Computed values

Within MACE-MPA-0+D3(BJ) (machine-learned potential), O11 Sc2 Si4 [P-1, #2] is found to have an incompressibility of 76 GPa.
Within DFT-PBEsol, As1 Ga1 Ge1 [R-3m, #166] is found to have an incompressibility of 66 GPa.